Computed values

low-cristobalite SiO2(101) carrying 4.9 single silanol (≡Si–OH) sites per nm², etch step (*O)SiF3 + HBr(g) → *OH + SiBrF3(g) (HBr breaking the last Si-O back bond; once the site has reacted with 2 HF), periodic slab with a lateral area of 1.63 nm²; transition-state theory on rev-vdW-DF2//r2SCAN+rVV10 (remark: r2SCAN+rVV10 missed its lab check on barriers; a higher saddle may lie on the way; the saddle covers only a later part of the step); log10 of the rate of crossing the barrier in s⁻¹ (from the gas at 1 Torr, per free site, 25 °C) -15.0; log10 of the rate of crossing the barrier in s⁻¹ (from the gas at 1 Torr, per free site, 250 °C) -7.8; log10 of the rate of crossing the barrier in s⁻¹ (from the gas at 1 Torr, per free site, 600 °C) -3.9; log10 of the rate constant of crossing the barrier in s⁻¹ (from the start of the path, 25 °C) -9.5; log10 of the rate constant of crossing the barrier in s⁻¹ (from the start of the path, 250 °C) 0.2; log10 of the rate constant of crossing the barrier in s⁻¹ (from the start of the path, 600 °C) 5.4